compound  space group  theory  static dielectric constant ε_0
YRbO₂  P6₃/mmc  DFT (PBEsol)  14.5
ScGa4N5  I4/m  r2SCAN+D3(BJ)-ATM  238.9